Simulation summary

## hexagonal Fe2Mo in P63/mmc, biaxial ε_∥ = +3%, (10-10) plane
GGA-PBEsol results
remark: doubtful
D(E) averaged from about 0.4 eV below to about 0.4 eV above E_F: 1.204 states/eV per atom
spin polarization near E_F: 9.82 %
largest on-site spin moment: 1.260 Bohr magnetons
strain energy: 29.58 meV/atom
⟨σ_∥⟩ (tension positive): 12.95 GPa

## IrPt7Ge2Si6 in Pm
GGA-PBEsol results
D(E) averaged from about 0.4 eV below to about 0.4 eV above E_F: 0.255 states/eV per atom

## monoclinic Pd2Ag7Cu3Sn4 in Pm, uniaxial ε_[001] = -3.6%, ε_⊥ = 0
SCAN results
D(E) averaged from about 0.4 eV below to about 0.4 eV above E_F: 0.293 states/eV per atom

## tetragonal Mn3GaN in P4/mmm, constrained to the Mn3NiN lattice
AM05 results
remark: doubtful: the cells may be in different spin or electronic states, so their differences needn't come from the stated change
D(E) averaged from about 0.4 eV below to about 0.4 eV above E_F: 0.959 states/eV per atom
largest on-site spin moment: 1.673 Bohr magnetons
measured: unstrained Mn3GaN (cubic, Pm-3m): ordered moment 2.34 μB (for Mn, 4.2 K)

## CdMn2Te3 in P3m1, +2% uniaxial strain along [0001], other dimensions held
GGA-PBEsol results
D(E) averaged from about 0.4 eV below to about 0.4 eV above E_F: 0.290 states/eV per atom
largest on-site spin moment: 4.195 Bohr magnetons

## monoclinic HfMo2N3 in C2/m, biaxial ε_∥ = +2.4%, (010) plane
GGA-PBEsol results
D(E) averaged from about 0.4 eV below to about 0.4 eV above E_F: 0.374 states/eV per atom
strain energy: 24.75 meV/atom
⟨σ_∥⟩ (tension positive): 15.46 GPa

## orthorhombic Ta3TiSi8 in C222, +2.4% strain applied along the [010] axis
GGA-PBEsol results
D(E) averaged from about 0.4 eV below to about 0.4 eV above E_F: 0.314 states/eV per atom
strain energy: 7.689 meV/atom
uniaxial stress σ (positive in tension): 7.271 GPa

## orthorhombic HfSnSe4 in Imma
GGA-PBE results
D(E) averaged from about 0.4 eV below to about 0.4 eV above E_F: 0.253 states/eV per atom

## orthorhombic Pt2GeSi in Pmc21
LDA results
D(E) averaged from about 0.4 eV below to about 0.4 eV above E_F: 0.253 states/eV per atom

## gamma′-Fe4C, FM
r²SCAN results
D(E) averaged from about 0.4 eV below to about 0.4 eV above E_F: 0.728 states/eV per atom
spin polarization near E_F: -59.33 %
largest on-site spin moment: 3.145 Bohr magnetons

## aurostibite (AuSb2)
LDA results
D(E) averaged from about 0.4 eV below to about 0.4 eV above E_F: 0.401 states/eV per atom

## monoclinic WVO4 in P21/c, ↑↓↑↓ spin stacking of (001) planes
GGA-PBE results
D(E) averaged from about 0.4 eV below to about 0.4 eV above E_F: 0.591 states/eV per atom
largest on-site spin moment: 1.582 Bohr magnetons
energy relative to the ferromagnetically initialized configuration: 25.36 meV per V atom

## simple cubic Si, P = 10 GPa
GGA-PBE results
D(E) averaged from about 0.4 eV below to about 0.4 eV above E_F: 0.407 states/eV per atom

## TaNbC2 in P-6m2, P-6m2 order with 100% unlike pairs
r²SCAN results
remark: doubtful
D(E) averaged from about 0.4 eV below to about 0.4 eV above E_F: 0.427 states/eV per atom

## Ba2YNi4O8 in Cmmm
r²SCAN results
D(E) averaged from about 0.4 eV below to about 0.4 eV above E_F: 0.294 states/eV per atom
spin polarization near E_F: -29.69 %
largest on-site spin moment: 1.280 Bohr magnetons

## NiSi in Cmmm
LDA results
D(E) averaged from about 0.4 eV below to about 0.4 eV above E_F: 0.344 states/eV per atom

## PbSi5Ge6 in P3m1
GGA-PBEsol results
remark: doubtful
D(E) averaged from about 0.4 eV below to about 0.4 eV above E_F: 0.113 states/eV per atom

## rhombohedral FeIr in R-3m
r²SCAN results
remark: doubtful: the average over energy may be far from the value at the Fermi level itself, and can even change the other way
D(E) averaged from about 0.4 eV below to about 0.4 eV above E_F: 0.711 states/eV per atom

## monoclinic AlB6N4P3 in Cm
LAK results
remark: doubtful
D(E) averaged from about 0.4 eV below to about 0.4 eV above E_F: 0.081 states/eV per atom

## hexagonal NaSb3O9 in P6/mmm, biaxial ε_∥ = +1%, (0001) plane
LDA results
remark: doubtful
D(E) averaged from about 0.4 eV below to about 0.4 eV above E_F: 0.519 states/eV per atom

## half-Heusler LiAuSb
LDA results
D(E) averaged from about 0.4 eV below to about 0.4 eV above E_F: 0.424 states/eV per atom

## cubic Hf4Co7Ge6 in Im-3m
GGA-PBEsol results
remark: doubtful: the average over energy may be far from the value at the Fermi level itself, and can even change the other way
D(E) averaged from about 0.4 eV below to about 0.4 eV above E_F: 0.449 states/eV per atom

## monoclinic HfTiRu2O8 in P2/m, +1.2% strain applied along the [100] axis
GGA-PBEsol results
remark: doubtful: the average over energy may be far from the value at the Fermi level itself, and can even change the other way
D(E) averaged from about 0.4 eV below to about 0.4 eV above E_F: 0.645 states/eV per atom

## orthorhombic B6N5As in Amm2
r2SCAN+D3(BJ) results
remark: doubtful
D(E) averaged from about 0.4 eV below to about 0.4 eV above E_F: 0.082 states/eV per atom